{"compound": "Li6Hg3Tl", "space_group": "P2_1/m", "method": "DFT-r2SCAN", "magnetization M [μB/atom]": 0.00}